SnZrBa₂O₆ (P4/mmm, No. 123)
functional: rigid-ion Morse (force field)
volume: 14.4 Å^3/atom